[DFT (r2SCAN)] Mg₂RhIr (#8): unscreened plasma energy of the conduction electrons = 4.25 eV, minimum unscreened plasma energy over polarizations = 3.28 eV, position of the lowest plasmon resonance = 12.99 eV, total solar absorptance of an opaque surface = 42 %, visible light transmittance of a 10 nm film = 16 %, energy width ΔE of the hyperbolic window = 0.00 eV
[DFT (r2SCAN)] Mg₃RhIn₃ (#12): unscreened plasma energy of the conduction electrons = 4.62 eV, minimum unscreened plasma energy over polarizations = 3.60 eV, position of the lowest plasmon resonance = 12.06 eV, negative of the ratio of the real to the imaginary part of the permittivity at 633 nm = 0.44, total solar absorptance of an opaque surface = 30 %, visible light transmittance of a 10 nm film = 17 %
[DFT (r2SCAN)] Ba₄SrBi₃O₁₂ (#229): unscreened plasma energy of the conduction electrons = 1.82 eV, position of the lowest plasmon resonance = 0.83 eV, onset of interband transitions = 2.66 eV, width Δ(ħω) of the transparency band above the plasmon = 1.83 eV, total solar absorptance of an opaque surface = 84 %, visible light transmittance of a 10 nm film = 91 %
[DFT (r2SCAN)] AgSbSe₂ (silver antimony diselenide) (#141): unscreened plasma energy of the conduction electrons = 2.02 eV, minimum unscreened plasma energy over polarizations = 0.70 eV, position of the lowest plasmon resonance = 16.38 eV, total solar absorptance of an opaque surface = 39 %, visible light transmittance of a 10 nm film = 20 %, energy width ΔE of the hyperbolic window = 0.00 eV
[DFT (r2SCAN)] Ca₂NiSi (#38): unscreened plasma energy of the conduction electrons = 2.76 eV, minimum unscreened plasma energy over polarizations = 1.48 eV, position of the lowest plasmon resonance = 12.13 eV, total solar absorptance of an opaque surface = 54 %, visible light transmittance of a 10 nm film = 43 %, energy width ΔE of the hyperbolic window = 0.54 eV
[DFT (r2SCAN)] TiIrZn (#63): unscreened plasma energy of the conduction electrons = 4.83 eV, minimum unscreened plasma energy over polarizations = 3.14 eV, position of the lowest plasmon resonance = 14.16 eV, total solar absorptance of an opaque surface = 47 %, visible light transmittance of a 10 nm film = 24 %, energy width ΔE of the hyperbolic window = 0.00 eV
[DFT (r2SCAN)] WRh5Pt6 (Immm): unscreened plasma energy of the conduction electrons = 4.37 eV, minimum unscreened plasma energy over polarizations = 3.98 eV, negative of the ratio of the real to the imaginary part of the permittivity at 633 nm = 0.60, total solar absorptance of an opaque surface = 23 %, visible light transmittance of a 10 nm film = 11 %, energy width ΔE of the hyperbolic window = 0.00 eV
[DFT (r2SCAN)] Pd5AgGa (P4/mmm): unscreened plasma energy of the conduction electrons = 5.33 eV, minimum unscreened plasma energy over polarizations = 4.78 eV, negative of the ratio of the real to the imaginary part of the permittivity at 633 nm = 0.39, total solar absorptance of an opaque surface = 37 %, visible light transmittance of a 10 nm film = 27 %, energy width ΔE of the hyperbolic window = 0.00 eV
[DFT (r2SCAN)] Sr₂Au₃Ga₄Al (#115): unscreened plasma energy of the conduction electrons = 5.25 eV, minimum unscreened plasma energy over polarizations = 4.12 eV, position of the lowest plasmon resonance = 12.72 eV, negative of the ratio of the real to the imaginary part of the permittivity at 633 nm = 0.28, total solar absorptance of an opaque surface = 35 %, visible light transmittance of a 10 nm film = 25 %
[DFT (r2SCAN)] CaZr₃Rh₄ (#166): unscreened plasma energy of the conduction electrons = 4.48 eV, minimum unscreened plasma energy over polarizations = 4.04 eV, position of the lowest plasmon resonance = 11.44 eV, negative of the ratio of the real to the imaginary part of the permittivity at 633 nm = 0.00, total solar absorptance of an opaque surface = 45 %, visible light transmittance of a 10 nm film = 33 %
[DFT (r2SCAN)] ScZrIn (#194): unscreened plasma energy of the conduction electrons = 1.54 eV, position of the lowest plasmon resonance = 14.02 eV, total solar absorptance of an opaque surface = 48 %, visible light transmittance of a 10 nm film = 29 %, average interband dielectric loss factor ε″ over the 800–2500 nm band = 34
[DFT (r2SCAN)] Ca₃Pt₄Si₄ (#71): unscreened plasma energy of the conduction electrons = 4.61 eV, minimum unscreened plasma energy over polarizations = 3.51 eV, position of the lowest plasmon resonance = 15.33 eV, negative of the ratio of the real to the imaginary part of the permittivity at 633 nm = 0.66, total solar absorptance of an opaque surface = 36 %, visible light transmittance of a 10 nm film = 36 %
[DFT (r2SCAN)] NbV2Co9 (P4/mmm): unscreened plasma energy of the conduction electrons = 3.68 eV, minimum unscreened plasma energy over polarizations = 2.78 eV, position of the lowest plasmon resonance = 11.68 eV, total solar absorptance of an opaque surface = 35 %, visible light transmittance of a 10 nm film = 9 %, energy width ΔE of the hyperbolic window = 0.00 eV
[DFT (r2SCAN)] ScCuAgGa (#216): unscreened plasma energy of the conduction electrons = 4.94 eV, position of the lowest plasmon resonance = 13.37 eV, total solar absorptance of an opaque surface = 46 %, visible light transmittance of a 10 nm film = 25 %, average interband dielectric loss factor ε″ over the 800–2500 nm band = 17
[DFT (r2SCAN)] LaAg₇Al₅ (#44): unscreened plasma energy of the conduction electrons = 3.78 eV, minimum unscreened plasma energy over polarizations = 3.60 eV, position of the lowest plasmon resonance = 10.70 eV, negative of the ratio of the real to the imaginary part of the permittivity at 633 nm = 0.48, total solar absorptance of an opaque surface = 33 %, visible light transmittance of a 10 nm film = 21 %
[DFT (r2SCAN)] NbRh₃Sn₂ (#74): unscreened plasma energy of the conduction electrons = 3.06 eV, minimum unscreened plasma energy over polarizations = 1.78 eV, position of the lowest plasmon resonance = 17.47 eV, total solar absorptance of an opaque surface = 43 %, visible light transmittance of a 10 nm film = 19 %, energy width ΔE of the hyperbolic window = 0.00 eV
[DFT (r2SCAN)] Sr₂Pt₄CuAs₃ (#115): unscreened plasma energy of the conduction electrons = 4.17 eV, minimum unscreened plasma energy over polarizations = 3.31 eV, position of the lowest plasmon resonance = 13.71 eV, total solar absorptance of an opaque surface = 49 %, visible light transmittance of a 10 nm film = 34 %, energy width ΔE of the hyperbolic window = 0.00 eV
[DFT (r2SCAN)] YMgSn (#139): unscreened plasma energy of the conduction electrons = 3.08 eV, minimum unscreened plasma energy over polarizations = 2.10 eV, position of the lowest plasmon resonance = 13.48 eV, total solar absorptance of an opaque surface = 51 %, visible light transmittance of a 10 nm film = 28 %, energy width ΔE of the hyperbolic window = 0.00 eV
[DFT (r2SCAN)] BaPd8P4 (I4/m): unscreened plasma energy of the conduction electrons = 3.35 eV, minimum unscreened plasma energy over polarizations = 3.28 eV, position of the lowest plasmon resonance = 13.24 eV, negative of the ratio of the real to the imaginary part of the permittivity at 633 nm = 0.48, total solar absorptance of an opaque surface = 41 %, visible light transmittance of a 10 nm film = 36 %
[DFT (r2SCAN)] Li₂PdGa (#216): unscreened plasma energy of the conduction electrons = 7.60 eV, position of the lowest plasmon resonance = 7.46 eV, negative of the ratio of the real to the imaginary part of the permittivity at 633 nm = 4.0, total solar absorptance of an opaque surface = 17 %, visible light transmittance of a 10 nm film = 55 %, average interband dielectric loss factor ε″ over the 800–2500 nm band = 25
[DFT (r2SCAN)] Ni₁₂AlB₅ (#71): unscreened plasma energy of the conduction electrons = 2.56 eV, minimum unscreened plasma energy over polarizations = 2.34 eV, position of the lowest plasmon resonance = 21.57 eV, negative of the ratio of the real to the imaginary part of the permittivity at 633 nm = 0.26, total solar absorptance of an opaque surface = 36 %, visible light transmittance of a 10 nm film = 23 %
[DFT (r2SCAN)] MoZn3 (Pm-3m): unscreened plasma energy of the conduction electrons = 4.02 eV, position of the lowest plasmon resonance = 15.49 eV, total solar absorptance of an opaque surface = 56 %, visible light transmittance of a 10 nm film = 31 %, average interband dielectric loss factor ε″ over the 800–2500 nm band = 11
[DFT (r2SCAN)] Sr₂MgPtO₆ (#148): unscreened plasma energy of the conduction electrons = 1.83 eV, position of the lowest plasmon resonance = 11.26 eV, total solar absorptance of an opaque surface = 78 %, visible light transmittance of a 10 nm film = 87 %, energy width ΔE of the hyperbolic window = 0.00 eV, average interband dielectric loss factor ε″ over the 800–2500 nm band = 5.1
[DFT (r2SCAN)] CaFe2Al (Pmma): unscreened plasma energy of the conduction electrons = 3.92 eV, minimum unscreened plasma energy over polarizations = 3.43 eV, position of the lowest plasmon resonance = 13.35 eV, negative of the ratio of the real to the imaginary part of the permittivity at 633 nm = 0.21, total solar absorptance of an opaque surface = 41 %, visible light transmittance of a 10 nm film = 31 %
[DFT (r2SCAN)] AgZn₄Al₂ (#166): unscreened plasma energy of the conduction electrons = 8.59 eV, minimum unscreened plasma energy over polarizations = 8.21 eV, position of the lowest plasmon resonance = 12.23 eV, negative of the ratio of the real to the imaginary part of the permittivity at 633 nm = 2.1, total solar absorptance of an opaque surface = 12 %, visible light transmittance of a 10 nm film = 12 %
[DFT (r2SCAN)] DyNiB4 (I4/mmm): unscreened plasma energy of the conduction electrons = 2.81 eV, position of the lowest plasmon resonance = 19.74 eV, total solar absorptance of an opaque surface = 49 %, visible light transmittance of a 10 nm film = 30 %, energy width ΔE of the hyperbolic window = 0.00 eV, average interband dielectric loss factor ε″ over the 800–2500 nm band = 29
[DFT (r2SCAN)] La4RhPt (P21/m): unscreened plasma energy of the conduction electrons = 3.29 eV, minimum unscreened plasma energy over polarizations = 2.94 eV, position of the lowest plasmon resonance = 10.97 eV, negative of the ratio of the real to the imaginary part of the permittivity at 633 nm = 0.45, total solar absorptance of an opaque surface = 39 %, visible light transmittance of a 10 nm film = 32 %
[DFT (r2SCAN)] Sc₃Co₂Ge₇ (#65): unscreened plasma energy of the conduction electrons = 3.78 eV, minimum unscreened plasma energy over polarizations = 2.27 eV, position of the lowest plasmon resonance = 17.02 eV, total solar absorptance of an opaque surface = 41 %, visible light transmittance of a 10 nm film = 18 %, energy width ΔE of the hyperbolic window = 0.00 eV
[DFT (r2SCAN)] YPd5Ga2 (I4/mmm): unscreened plasma energy of the conduction electrons = 3.89 eV, minimum unscreened plasma energy over polarizations = 3.09 eV, position of the lowest plasmon resonance = 11.94 eV, total solar absorptance of an opaque surface = 46 %, visible light transmittance of a 10 nm film = 25 %, energy width ΔE of the hyperbolic window = 0.00 eV
[DFT (r2SCAN)] SrFe₂Ga₉ (#191): unscreened plasma energy of the conduction electrons = 2.40 eV, minimum unscreened plasma energy over polarizations = 2.23 eV, position of the lowest plasmon resonance = 14.29 eV, total solar absorptance of an opaque surface = 42 %, visible light transmittance of a 10 nm film = 10 %, energy width ΔE of the hyperbolic window = 0.00 eV
[DFT (r2SCAN)] BaPd₁₂B₆ (#166): unscreened plasma energy of the conduction electrons = 3.21 eV, minimum unscreened plasma energy over polarizations = 2.96 eV, position of the lowest plasmon resonance = 19.69 eV, negative of the ratio of the real to the imaginary part of the permittivity at 633 nm = 0.07, total solar absorptance of an opaque surface = 42 %, visible light transmittance of a 10 nm film = 27 %
[DFT (r2SCAN)] CuAuAl (Ama2): unscreened plasma energy of the conduction electrons = 7.44 eV, minimum unscreened plasma energy over polarizations = 6.62 eV, position of the lowest plasmon resonance = 15.24 eV, negative of the ratio of the real to the imaginary part of the permittivity at 633 nm = 0.55, total solar absorptance of an opaque surface = 32 %, visible light transmittance of a 10 nm film = 31 %